ωB97X-D3(BJ) predicts that gaseous MoCl(CO)5⁺ (triplet, cation of: pentacarbonylchloromolybdenum) has a largest C-Mo-Cl angle of 180 degrees.